Calculated properties

H at an interstitial site in amorphous In-Zn oxide (In:Zn = 1:3 at. ratio), 153-atom supercell, sample 4, EF at the CBM, referenced to ½H2 | DD-PBE0 (remark: a learned potential made the glass; not checked against measurements; includes a lasting rearrangement of the glass) | formation energy at the most stable site (charge -1, as a hydroxyl beside two trapped electrons): 0.72 eV
a shorted capacitor of polar (Pca21) Hf0.5Zr0.5O2 (001) between B-ended ZrB2(0001) electrodes, 8 cation planes thick, ordered alloy, AlB2-type ZrB2 strained to fit the film, abrupt single-domain model, polarization counted from cubic fluorite, at the interface that the polarization points away from | r2SCAN+rVV10 (remark: not checked against measurements) | areal density of contacts from the film's O to the electrode's B: 15.1 per nm² | shortest length of contacts from the film's O to the electrode's B: 1.47 Å | mean length of contacts from the film's O to the electrode's B: 1.52 Å | areal density of contacts from the film's Hf to the electrode's B: 11.4 per nm² | shortest length of contacts from the film's Hf to the electrode's B: 2.45 Å | mean length of contacts from the film's Hf to the electrode's B: 2.84 Å
nitrogen interstitial at the coincident-site interface joining RuAl(110) to the Si-terminated 3C-SiC(111) face, 1 solute per 1.64 nm², 13:20 surface unit cell match, twist angle 16.1°, SiC strain 0.8% and -1.3% | DFT (r2SCAN) (remark: not checked against measurements; an idealized interface, with no sites tried inside the SiC) | free-surface segregation energy from an interstitial site in bulk RuAl (negative if bound) (solute on the RuAl fracture surface): -1.35 eV
coincidence interface of tetragonal WSi2(110) with Ta-terminated WC-type TaN(0001), 4:9 heterointerface supercell, azimuthal angle 0.2°, misfit strain of 3.1% and 2.3% accommodated in TaN | DFT-PBEsol (remark: the same calculation in r2SCAN missed its lab check; an idealized interface) | work of adhesion: 4.96 J/m²
CH3CHCHC adsorbed on the Ni (111) facet | rev-vdW-DF2 (remark: this method missed its lab check) | formation energy (against CH4(g) and H2(g)): 3.57 eV
gaseous AgCp | PBE0-D3(BJ) | shortest Ag-C distance (centre to ligand): 2.159 Å | longest Ag-C distance (centre to ligand): 3.427 Å | intrinsic atomic orbital charge on the central Ag: 0.52 e | Bader charge on the central Ag: 0.37 e
diffusion of the interstitial O along the Σ3 (112)[1-10] symmetric tilt grain boundary in CsCl-type NiAl | DFT (r2SCAN) (remark: not checked against measurements) | segregation energy from the same defect in bulk NiAl (negative if bound): -1.06 eV
amorphous Al2O3 with 7.2 OH groups/nm², intact adsorbed SiCl2, adsorbate coverage of 0.90 per nm² | r2SCAN on r2SCAN+rVV10 geometries (remark: one small patch, and a learned potential made the glass; the surface is metastable, as it has a lower form; at best metastable, as a reacted form is lower; a bond of the surface opens) | shift of the vacuum level by the adsorbate (relative to the adsorbate-free surface): 0.78 eV